Simulation summary

Zn3Sb2As4 (P43212) by r²SCAN+rVV10 -> magnetic moment 0.00 μB/atom
CaAgCuCl$_4$ (P2$_1$) by r2SCAN -> magnetic moment 0.00 μB/atom
YPdRuO5 (P2/m) by r2SCAN -> magnetic moment 0.00 μB/atom
Sc$_4$MgFe$_2$Ni (I4/mmm) by r2SCAN -> magnetic moment 0.31 μB/atom
MnCuZnP$_2$ (Pnma) by r²SCAN+rVV10 -> magnetic moment 0.82 μB/atom
Li$_2$MnGeO$_4$ (Pmn2$_1$) by r²SCAN+U -> magnetic moment 0.00 μB/atom
Al2CrS4 (Fd-3m) by r2SCAN -> magnetic moment 0.57 μB/atom
NbGe$_5$ (P2) by r2SCAN -> magnetic moment 0.00 μB/atom
NiSc$_2$F$_{10}$ (C2/m) by r2SCAN -> magnetic moment 0.00 μB/atom
V$_2$FeH$_6$ (I4/mmm) by r2SCAN -> magnetic moment 0.00 μB/atom
Co$_3$RhSi$_2$ (Pmn2$_1$) by r2SCAN (remark: the magnetic order is undecided) -> magnetic moment 0.50 μB/atom
(H$_3$O)LiSO$_4$ (Pna2$_1$) by r2SCAN -> magnetic moment 0.00 μB/atom
Sc4RuIrCuCd (P4/mmm) by r²SCAN+rVV10 -> magnetic moment 0.00 μB/atom
CrIrSi$_2$ (Pna2$_1$) by r2SCAN (remark: the magnetic order is undecided) -> magnetic moment 0.00 μB/atom
MnFeCo$_2$ (Fm$\bar{3}$m) by OFR2 -> magnetic moment 2.24 μB/atom
ScPt$_2$Ga (Fm$\bar{3}$m) by r2SCAN -> magnetic moment 0.00 μB/atom
MgZrSe$_3$ (I4$_1$/amd) by r²SCAN+rVV10 -> magnetic moment 0.00 μB/atom
Zr$_3$Os$_3$BeSi$_2$ (P$\bar{6}$2m) by r2SCAN -> magnetic moment 0.00 μB/atom
chalcopyrite ZnGeSb$_2$ by r²SCAN+D4 -> magnetic moment 0.00 μB/atom
Ge$_3$Se$_4$ (Fd$\bar{3}$m) by r²SCAN+rVV10 -> magnetic moment 0.00 μB/atom
brownmillerite La$_2$Co$_2$O$_5$ by r²SCAN+U -> magnetic moment 0.00 μB/atom
PbZr$_3$O$_2$ (C2/m) by r2SCAN -> magnetic moment 0.00 μB/atom
Ti2TaVN6 (P4mm) by r2SCAN -> magnetic moment 0.00 μB/atom
Ba$_8$MgCr$_2$TiRu$_4$O$_{24}$ (P4/mmm) by r2SCAN -> magnetic moment 0.15 μB/atom
MgSi$_5$ (P2$_1$/m) by r2SCAN -> magnetic moment 0.00 μB/atom
NiIn4C2 (P-3) by r²SCAN+rVV10 -> magnetic moment 0.00 μB/atom
Al$_2$SeF$_4$ (P2$_1$) by r²SCAN+rVV10 -> magnetic moment 0.00 μB/atom
barium carbonate (P$\bar{6}$c2) by r2SCAN -> magnetic moment 0.00 μB/atom
LiBe$_4$P$_3$ (Cm) by r2SCAN -> magnetic moment 0.00 μB/atom
W4Zn3 (R-3m) by r2SCAN -> magnetic moment 0.00 μB/atom
LaThMnCuP$_2$O$_2$ (P4/nmm) by r2SCAN -> magnetic moment 0.00 μB/atom
CoMo$_4$S$_8$ (P3m1) by PBEsol (remark: the magnetic order is undecided) -> magnetic moment 0.04 μB/atom